Relaxed structures from a DFT study of a vacancy of Ga in GaSb (F-43m)

They can include metastable forms, forms that only their symmetry keeps from distorting, and reference structures, such as a clean host or a free molecule. Many lattices were held, and may come from another functional. Learned potentials proposed many of the starting structures, and made any amorphous part.

A supercell with the defect (107 Ga and 108 Sb atoms, charge -3), relaxed in r2SCAN:
215
Lattice="0.0002 0 -18.3959 18.3976 0 -0.0002 0 -18.3979 0" pbc="T T T"
Ga 15.321 -9.209 -18.389
Ga 3.077 -3.056 -18.388
Ga 6.21 -18.321 -18.303
Ga 12.189 -12.342 -18.302
Sb 7.84 -16.665 -17.062
Sb 10.533 -13.973 -17.062
Sb 1.542 -16.859 -16.868
Sb 13.741 -16.851 -16.877
Sb 4.645 -13.805 -16.867
Sb 16.852 -13.801 -16.869
Sb 7.672 -10.778 -16.867
Sb 1.54 -10.739 -16.864
Sb 13.783 -10.745 -16.873
Sb 4.606 -7.673 -16.864
Sb 10.727 -7.674 -16.868
Sb 16.862 -7.665 -16.865
Sb 1.533 -4.596 -16.865
Sb 7.668 -4.586 -16.869
Sb 13.788 -4.587 -16.867
Sb 4.613 -1.517 -16.873
Sb 10.718 -1.476 -16.877
Sb 16.852 -1.522 -16.867
Ga 15.298 -18.369 -15.359
Ga 9.097 -18.308 -15.419
Ga 6.209 -15.425 -15.407
Ga 12.176 -15.23 -15.419
Ga 3.092 -12.288 -15.352
Ga 9.293 -12.342 -15.407
Ga 6.155 -9.225 -15.352
Ga 12.236 -3.033 -15.359
Ga -0.001 -15.33 -15.339
Ga 15.319 -12.263 -15.33
Ga 0.003 -9.204 -15.335
Ga 12.265 -9.209 -15.33
Ga 3.071 -6.136 -15.336
Ga 9.198 -6.131 -15.339
Ga 15.323 -6.126 -15.338
Ga 6.131 -3.054 -15.33
Ga 18.391 -3.058 -15.338
Ga 3.077 0 -15.33
Sb 10.718 -16.851 -13.854
Sb 4.612 -16.855 -13.813
Sb 16.852 -16.861 -13.808
Sb 1.538 -13.798 -13.804
Sb 7.67 -13.802 -13.847
Sb 13.777 -13.805 -13.819
Sb 4.607 -10.739 -13.805
Sb 10.723 -10.745 -13.813
Sb 16.864 -10.733 -13.8
Sb 1.535 -7.667 -13.799
Sb 7.666 -7.671 -13.805
Sb 13.795 -7.662 -13.801
Sb 4.6 -4.599 -13.8
Sb 10.728 -4.586 -13.808
Sb 16.859 -4.594 -13.802
Sb 1.529 -1.529 -13.801
Sb 7.673 -1.511 -13.819
Sb 13.784 -1.519 -13.811
Ga 12.236 -18.369 -12.297
Ga 18.391 -18.39 -12.273
Ga 3.076 -15.339 -12.274
Ga 9.197 -15.329 -12.304
Ga 15.317 -15.319 -12.279
Ga 0.003 -12.269 -12.269
Ga 6.156 -12.288 -12.29
Ga 12.266 -12.264 -12.276
Ga 3.075 -9.208 -12.272
Ga 9.207 -9.209 -12.275
Ga 15.328 -9.199 -12.267
Ga -0.001 -6.131 -12.269
Ga 6.137 -6.136 -12.269
Ga 12.257 -6.126 -12.273
Ga 3.067 -3.063 -12.267
Ga 9.187 -3.051 -12.279
Ga 15.318 -3.053 -12.277
Ga 6.131 0 -12.276
Sb 1.533 -16.862 -10.734
Sb 7.668 -16.859 -10.744
Sb 13.787 -16.861 -10.744
Sb 4.606 -13.799 -10.738
Sb 10.726 -13.801 -10.744
Sb 16.861 -13.799 -10.735
Sb 1.537 -10.735 -10.732
Sb 7.666 -10.739 -10.739
Sb 13.796 -10.733 -10.731
Sb 4.602 -7.669 -10.732
Sb 10.73 -7.665 -10.734
Sb 16.864 -7.665 -10.732
Sb 1.532 -4.598 -10.732
Sb 7.667 -4.596 -10.735
Sb 13.794 -4.594 -10.737
Sb 4.6 -1.53 -10.731
Sb 10.728 -1.522 -10.744
Sb 16.859 -1.529 -10.737
Ga 3.071 -18.392 -9.195
Ga 9.198 -18.389 -9.2
Ga 15.323 -18.39 -9.205
Ga 0.001 -15.329 -9.197
Ga 6.141 -15.332 -9.197
Ga 12.257 -15.33 -9.199
Ga 3.074 -12.271 -9.198
Ga 9.199 -12.274 -9.197
Ga 15.327 -12.269 -9.195
Ga 0.001 -9.202 -9.197
Ga 6.138 -9.206 -9.198
Ga 12.26 -9.203 -9.195
Ga 3.07 -6.133 -9.197
Ga 9.197 -6.134 -9.197
Ga 15.326 -6.131 -9.2
Ga -0.002 -3.061 -9.2
Ga 6.136 -3.062 -9.195
Ga 12.257 -3.058 -9.205
Sb 4.606 -16.863 -7.658
Sb 10.726 -16.86 -7.657
Sb 16.862 -16.862 -7.666
Sb 1.539 -13.802 -7.659
Sb 7.671 -13.804 -7.654
Sb 13.791 -13.799 -7.66
Sb 4.605 -10.738 -7.661
Sb 10.731 -10.739 -7.658
Sb 16.863 -10.735 -7.662
Sb 1.535 -7.668 -7.663
Sb 7.669 -7.672 -7.659
Sb 13.796 -7.667 -7.664
Sb 4.602 -4.598 -7.662
Sb 10.73 -4.597 -7.665
Sb 16.863 -4.598 -7.666
Sb 1.535 -1.531 -7.664
Sb 7.666 -1.526 -7.66
Sb 13.794 -1.529 -7.669
Ga 0.003 -18.392 -6.127
Ga 6.155 -18.376 -6.107
Ga 3.084 -15.324 -6.114
Ga 9.2 -15.333 -6.092
Ga 15.321 -15.339 -6.122
Ga 0 -12.271 -6.125
Ga 6.137 -12.269 -6.113
Ga 12.243 -12.288 -6.107
Ga 3.071 -9.204 -6.127
Ga 9.191 -9.217 -6.114
Ga 15.324 -9.208 -6.123
Ga 0.001 -6.133 -6.128
Ga 6.138 -6.133 -6.125
Ga 12.26 -6.136 -6.127
Ga 3.075 -3.059 -6.123
Ga 9.206 -3.056 -6.122
Ga 15.328 -3.063 -6.131
Ga 12.265 0 -6.122
Sb 1.54 -16.864 -4.593
Sb 7.672 -16.861 -4.554
Sb 13.782 -16.855 -4.586
Sb 4.626 -13.815 -4.572
Sb 10.728 -13.805 -4.554
Sb 16.857 -13.799 -4.592
Sb 7.682 -10.759 -4.572
Sb 1.537 -10.738 -4.593
Sb 13.79 -10.739 -4.592
Sb 4.605 -7.67 -4.593
Sb 10.731 -7.673 -4.592
Sb 16.863 -7.669 -4.597
Sb 1.536 -4.598 -4.596
Sb 7.666 -4.592 -4.592
Sb 13.796 -4.6 -4.598
Sb 4.607 -1.525 -4.592
Sb 10.722 -1.517 -4.586
Sb 16.865 -1.53 -4.598
Ga 0.001 -15.332 -3.057
Ga 3.085 -12.269 -3.062
Ga 0 -9.206 -3.06
Ga 6.137 -9.218 -3.062
Ga 3.074 -6.132 -3.06
Ga 9.199 -6.133 -3.058
Ga 15.327 -6.136 -3.062
Ga 0.003 -3.062 -3.062
Ga 12.265 -3.054 -3.068
Ga 15.319 0 -3.068
Ga 3.092 -18.376 -3.044
Ga 9.292 -18.321 -2.99
Ga 12.188 -15.425 -2.99
Ga 6.226 -15.247 -2.973
Ga 9.114 -12.358 -2.973
Ga 15.305 -12.288 -3.044
Ga 12.243 -9.225 -3.043
Ga 6.155 -3.04 -3.043
Sb 4.645 -16.861 -1.527
Sb 16.852 -16.859 -1.531
Sb 1.544 -13.804 -1.528
Sb 13.748 -13.802 -1.529
Sb 4.626 -10.759 -1.517
Sb 10.728 -10.778 -1.527
Sb 16.857 -10.739 -1.533
Sb 1.539 -7.672 -1.53
Sb 7.671 -7.677 -1.528
Sb 13.79 -7.671 -1.533
Sb 4.606 -4.592 -1.532
Sb 10.726 -4.586 -1.53
Sb 16.861 -4.596 -1.532
Sb 1.538 -1.526 -1.533
Sb 7.67 -1.483 -1.529
Sb 13.776 -1.511 -1.526
Sb 10.532 -16.665 -1.359
Sb 7.878 -14.012 -1.32
Ga 12.176 -18.308 -0.102
Ga 6.226 -12.358 -0.085
Ga -0.001 -18.389 -0.001
Ga 3.106 -15.333 0.001
Ga 15.292 -15.329 -0.002
Ga 0.001 -12.274 0
Ga 3.084 -9.217 -0.008
Ga 9.2 -9.239 0.001
Ga 0.001 -6.134 -0.002
Ga 6.141 -6.133 0
Ga 12.256 -6.131 -0.001
Ga 15.316 -3.051 -0.012
Ga 9.197 -3.026 -0.002
